Simulation summary

## C<sub>32</sub>H<sub>16</sub>GeI<sub>4</sub>N<sub>8</sub> (P-1)
r2SCAN+rVV10 results
average QTAIM charge of Ge: 2.02 e
average QTAIM charge of C: 0.27 e
average QTAIM charge of N: -1.35 e
average QTAIM charge of H: 0.08 e
average QTAIM charge of I: -0.25 e

## MgAu<sub>11</sub> (Cmmm)
r2SCAN results
volume-specific absorption cross-section σ<sub>abs</sub>/V of a small sphere in H₂O (400–700 nm): 31 μm²/μm³
volume-specific absorption cross-section σ<sub>abs</sub>/V of a small sphere in H₂O (700–1350 nm): 1.2 μm²/μm³

## K4U5O15(TeO3)2 (P-1)
r2SCAN results
Pugh's ductility index (B/G): 1.37
P-wave velocity V<sub>P</sub>: 3.46 km/s
v<sub>t</sub>: 2.11 km/s
average speed of sound: 2.33 km/s
Debye temperature: 269 K
minimal lattice thermal conductivity (k<sub>min</sub>): 0.64 W/m-K

## cubic antiperovskite Sr<sub>3</sub>GeO (Pm-3m)
r2SCAN+rVV10 results
average QTAIM charge of Sr: 1.34 e
average QTAIM charge of Ge: -2.46 e
average QTAIM charge of O: -1.55 e

## Sr<sub>3</sub>Al<sub>2</sub>MoO<sub>9</sub> (P-3m1)
r2SCAN results
band-gap shift per unit pressure: -6.2 meV/GPa
computed volume deformation potential of the band gap a<sub>V</sub>: 1.09 eV
computed direct-gap volume deformation potential a<sub>V</sub>: 1.07 eV
bulk modulus: 175 GPa

## Fe<sub>2</sub>Ir (Cmcm)
r2SCAN results
elastic stiffness constant C<sub>11</sub>: 333 GPa
elastic stiffness constant C<sub>12</sub>: 167 GPa
elastic stiffness constant C<sub>13</sub>: 188 GPa
elastic stiffness constant C<sub>22</sub>: 369 GPa
elastic stiffness constant C<sub>23</sub>: 94.4 GPa
elastic stiffness constant C<sub>33</sub>: 398 GPa

## NiCl<sub>2</sub>·6H<sub>2</sub>O (C2/m)
r2SCAN+U+rVV10 results
closest O–H contact distance: 0.97 Å
closest Ni–O contact distance: 2.06 Å
closest H–Cl contact distance: 2.12 Å

## Ba<sub>2</sub>BiRuO<sub>6</sub> (P6<sub>3</sub>/mmc)
r2SCAN results
n(Ru 4d) per atom summed over filled states: 5.6
centre of gravity of the occupied Ru 4d states with respect to the top of the valence band: -5.36 eV
n(O 2p) per atom summed over filled states: 5.0
centre of gravity of the occupied O 2p states with respect to the top of the valence band: -3.78 eV

## Cs<sub>4</sub>RbCuO<sub>2</sub>Se (P4/mmm)
r2SCAN+rVV10 shifted to the HSE06 gap results
long-wavelength refractive index: 1.83
optical dielectric constant: 3.37
refractive index at 589 nm: 1.91
long-wavelength Δn: 0.012
589 nm birefringence: 0.024
energy at which direct absorption first reaches 1 per micrometre: 2.71 eV

## Sc<sub>2</sub>SbS (R-3m)
r2SCAN results
reflectivity (450 nm): 41 %
reflectivity (550 nm): 39 %
reflectivity (633 nm): 36 %
reflectivity (650 nm): 36 %

## Ti<sub>5</sub>PdZn<sub>6</sub> (Immm)
r2SCAN results
n(Ti 3d) per atom summed over filled states: 3.2
E<sub>F</sub>-referenced center of mass of the occupied Ti 3d partial DOS: -1.42 eV
n(Pd 4d) per atom summed over filled states: 9.4
E<sub>F</sub>-referenced center of mass of the occupied Pd 4d partial DOS: -3.40 eV
n(Zn 3d) per atom summed over filled states: 9.9
E<sub>F</sub>-referenced center of mass of the occupied Zn 3d partial DOS: -7.30 eV

## Y<sub>3</sub>ZnGa<sub>2</sub> (P-3m1)
r2SCAN results
atomic volume: 22.6 Å³/atom

## Ti<sub>2</sub>V<sub>2</sub>Ru (I4/mmm)
r2SCAN results
Im ε<sub>inter</sub> at ħω = 0.5 eV: 79
Im ε<sub>inter</sub> at ħω = 0.75 eV: 44
Im ε<sub>inter</sub> at ħω = 1 eV: 34
Im ε<sub>inter</sub> at ħω = 1.25 eV: 24
Im ε<sub>inter</sub> at ħω = 1.5 eV: 23
Im ε<sub>inter</sub> at ħω = 2 eV: 29

## Sc<sub>6</sub>Zn<sub>2</sub>CN (Fm-3m)
r2SCAN results
Im ε<sub>inter</sub> at ħω = 0.5 eV: 18
Im ε<sub>inter</sub> at ħω = 0.75 eV: 15
Im ε<sub>inter</sub> at ħω = 1 eV: 14
Im ε<sub>inter</sub> at ħω = 1.25 eV: 13
Im ε<sub>inter</sub> at ħω = 1.5 eV: 11
Im ε<sub>inter</sub> at ħω = 2 eV: 19

## Mn<sub>2</sub>Co<sub>4</sub>AlGe (R-3m)
r2SCAN results
heat of formation: -0.33 eV atom⁻¹

## AgBiF5 (C2/c)
r2SCAN results
atomic volume: 17.6 Å³/atom